DFT results

DFT (r2SCAN) gives Al4Ga2PtLa (#123) an absorptive part ε_2 of the interband dielectric function averaged from 800 to 2500 nm of 32.
DFT (r2SCAN) predicts that GaIrMn2 (#123) has an absorptive part ε_2 of the interband dielectric function averaged from 800 to 2500 nm of 28.
DFT (r2SCAN) predicts that Al4Cu2Pd (#139) has an absorptive part ε_2 of the interband dielectric function averaged from 800 to 2500 nm of 18.
DFT (r2SCAN) predicts that Co3ZnAl4 (P4/mmm) has an absorptive part ε_2 of the interband dielectric function averaged from 800 to 2500 nm of 37.
DFT (r2SCAN) predicts that PbBi2O6 (P42/mnm) has an absorptive part ε_2 of the interband dielectric function averaged from 800 to 2500 nm of 6.1.
DFT (r2SCAN) gives AlTa2ZrC2 (#194) an absorptive part ε_2 of the interband dielectric function averaged from 800 to 2500 nm of 23.
DFT (r2SCAN) gives ordered Hf0.5Zr0.5AsS (#44) an absorptive part ε_2 of the interband dielectric function averaged from 800 to 2500 nm of 9.3.
r²SCAN+rVV10 gives Sr2La4P3O2 (I4/mmm) an absorptive part ε_2 of the interband dielectric function averaged from 800 to 2500 nm of 9.8.
DFT (r2SCAN) predicts that ScCu2Au (Pmmn) has an absorptive part ε_2 of the interband dielectric function averaged from 800 to 2500 nm of 27.
DFT (r2SCAN) gives Cu2AsSeS2 (#36) an absorptive part ε_2 of the interband dielectric function averaged from 800 to 2500 nm of 8.3.
DFT (r2SCAN) predicts that Ag2Ca3Ge4 (#12) has an absorptive part ε_2 of the interband dielectric function averaged from 800 to 2500 nm of 18.
DFT (r2SCAN) gives Sc3SiC (#127) an absorptive part ε_2 of the interband dielectric function averaged from 800 to 2500 nm of 11.
r²SCAN+rVV10 predicts that LaIrSb2 (Cmmm) has an absorptive part ε_2 of the interband dielectric function averaged from 800 to 2500 nm of 18.
DFT (r2SCAN) gives NbFe4Si2 (P42/mnm) an absorptive part ε_2 of the interband dielectric function averaged from 800 to 2500 nm of 39.
DFT (r2SCAN) gives MnSrAs2 (#129) an absorptive part ε_2 of the interband dielectric function averaged from 800 to 2500 nm of 8.7.
DFT (r2SCAN) predicts that MnFeSi (P-62m) has an absorptive part ε_2 of the interband dielectric function averaged from 800 to 2500 nm of 25.
DFT (r2SCAN) gives Ga4Ir2RhSr (#166) an absorptive part ε_2 of the interband dielectric function averaged from 800 to 2500 nm of 27.
DFT (r2SCAN) gives NbScSi2 (#13) an absorptive part ε_2 of the interband dielectric function averaged from 800 to 2500 nm of 38.
DFT (r2SCAN) predicts that Al3Ag2Ca (#191) has an absorptive part ε_2 of the interband dielectric function averaged from 800 to 2500 nm of 24.
DFT (r2SCAN) gives ordered CaGa1.5Al2.5 (#72) an absorptive part ε_2 of the interband dielectric function averaged from 800 to 2500 nm of 27.
DFT (r2SCAN) gives PtBa2Ge3 (#69) an absorptive part ε_2 of the interband dielectric function averaged from 800 to 2500 nm of 23.
DFT (r2SCAN) predicts that Al3CuHf2 (#8) has an absorptive part ε_2 of the interband dielectric function averaged from 800 to 2500 nm of 30.
DFT (r2SCAN) gives GaMoVC (#164) an absorptive part ε_2 of the interband dielectric function averaged from 800 to 2500 nm of 29.
DFT (r2SCAN) predicts that GaSrBaSi (#38) has an absorptive part ε_2 of the interband dielectric function averaged from 800 to 2500 nm of 11.
DFT (r2SCAN) predicts that Fe2GdB2 (#139) has an absorptive part ε_2 of the interband dielectric function averaged from 800 to 2500 nm of 29.
DFT (r2SCAN) gives Fe2CoAuN (P4/mmm) an absorptive part ε_2 of the interband dielectric function averaged from 800 to 2500 nm of 25.
DFT (r2SCAN) gives AlIn2Au8 (#12) an absorptive part ε_2 of the interband dielectric function averaged from 800 to 2500 nm of 56.
DFT (r2SCAN) predicts that Ca4PtBi (C2/c) has an absorptive part ε_2 of the interband dielectric function averaged from 800 to 2500 nm of 21.
DFT (r2SCAN) gives CaPdGe3 (P2/m) an absorptive part ε_2 of the interband dielectric function averaged from 800 to 2500 nm of 25.
DFT (r2SCAN) predicts that Sc6InP2S3 (C2/m) has an absorptive part ε_2 of the interband dielectric function averaged from 800 to 2500 nm of 20.
DFT (r2SCAN) predicts that InAuHf4 (#123) has an absorptive part ε_2 of the interband dielectric function averaged from 800 to 2500 nm of 31.
DFT (r2SCAN) gives NbSc2C2 (#15) an absorptive part ε_2 of the interband dielectric function averaged from 800 to 2500 nm of 24.